DFT results

TiSSe (P3m1, trigonal), nanosheet, 2-layer slab; PBE+D3(BJ); density of states N(E) averaged over approximately E_F ± 0.2 eV: 0.241 states/eV per atom
hexagonal niobium disilicide, (0001)-oriented surface, thickness t = 6.6 Å; PBEsol; density of states N(E) averaged over approximately E_F ± 0.2 eV: 0.889 states/eV per atom
WMo, slab model of the (001) surface, around 10 Å thick, {211} surface in the parent cubic setting, substitutional Nb on the outermost W sites; PBEsol; density of states N(E) averaged over approximately E_F ± 0.2 eV: 0.676 states/eV per atom
ReRu (P-3m1, trigonal), (10-10)-oriented surface, thickness t = 7.1 Å; PBEsol; density of states N(E) averaged over approximately E_F ± 0.2 eV: 0.952 states/eV per atom
NiCuAl (Imm2, orthorhombic), (100)-oriented surface, thickness t = 6.9 Å; PBE; density of states N(E) averaged over approximately E_F ± 0.2 eV: 0.576 states/eV per atom
δ′-LiAl₃, (111)-oriented surface, thickness t = 11.6 Å; PBE (remark: doubtful); density of states N(E) averaged over approximately E_F ± 0.2 eV: 0.395 states/eV per atom
Hf₃TiC₄ (R-3m, rhombohedral), (11-20)-oriented surface, thickness t = 4.8 Å; LDA; density of states N(E) averaged over approximately E_F ± 0.2 eV: 0.487 states/eV per atom
HfTaSi₂ (R-3m, rhombohedral); PBE; density of states N(E) averaged over approximately E_F ± 0.2 eV: 0.531 states/eV per atom; mean Fermi velocity ⟨v_F⟩: 4.762 10⁵ m/s
B2 IrAl, (110)-oriented surface, thickness t = 8.4 Å; LDA; density of states N(E) averaged over approximately E_F ± 0.2 eV: 0.411 states/eV per atom
PdNiGeSi (Pmn2₁, orthorhombic), (100)-oriented surface, thickness t = 8.4 Å; r²SCAN; density of states N(E) averaged over approximately E_F ± 0.2 eV: 0.419 states/eV per atom
PdAu (P2/m); PBE (remark: doubtful); density of states N(E) averaged over approximately E_F ± 0.2 eV: 0.689 states/eV per atom
NbSSe (P-3m1, trigonal), nanosheet, 4-layer slab; PBE+D3(BJ); density of states N(E) averaged over approximately E_F ± 0.2 eV: 0.871 states/eV per atom